DFT results

Calculations on the point defect Li(Ge) in ordered Ge0.25Si0.75 in P-4m2, No. 115 (alloy with an ordered atomic arrangement) with DFT-HSE06 yield a r_min(Li–Si), charge state q = +1 of 2.48 angstrom, a Li dopant offset from the lattice site at q = +1 of 0.32 angstrom, a r_min(Li–Si), charge state q = 0 of 2.43 angstrom, a Li dopant offset from the lattice site at q = 0 of 0.21 angstrom, a r_min(Li–Si), charge state q = -1 of 2.32 angstrom and a Li dopant offset from the lattice site at q = -1 of 0.53 angstrom.